Compound & Case & Method & Remark & Result \\
\hline
reaction Ru(EtCp)(dmpd)* → Ru(CH3C(CH2)CC(CH2)CH3)(EtCp)* + H* on Ru(10-11) & dmpd: 2,4-dimethylpentadienyl & optB88-vdW//rev-vdW-DF2 & the same calculation in rev-vdW-DF2 missed its lab check & activation barrier from the adsorbed reactant 0.96 eV; energy of the transition state relative to the gas-phase reactant -0.79 eV \\
elementary step OSiO* + * → SiO* + O* on Mo(110) & - & optB88-vdW//rev-vdW-DF2 & the same calculation in rev-vdW-DF2 missed its lab check & activation barrier from the adsorbed reactant 0.21 eV \\
reaction Ir(cod)(Cp)* → Ir(cod)* + (Cp)* on Ir(211) & cod: 1,5-cyclooctadiene & rev-vdW-DF2 & this method missed its lab check; the path may rise further; only an estimate, as no saddle converged & activation barrier from the adsorbed reactant 0.57 eV; energy of the transition state relative to the gas-phase reactant -1.62 eV \\
TiCl$_{4}$* dissociation to TiCl$_{3}$* and Cl* on C54-phase TiSi$_{2}$(131) with mixed Si/Ti termination (indexed with a < b < c) & - & optB88-vdW//rev-vdW-DF2 & the same calculation in rev-vdW-DF2 missed its lab check; the saddle has no imaginary mode on a rigid slab; it probably has a faster way to split & activation barrier from the adsorbed reactant 0.08 eV; energy of the transition state relative to the gas-phase reactant -3.17 eV \\
reaction Rh(acac)* → Rh* + acac* on Rh(111) & acac: acetylacetonate & rev-vdW-DF2 & this method missed its lab check; the saddle has no imaginary mode on a rigid slab & activation barrier from the adsorbed reactant 0.55 eV \\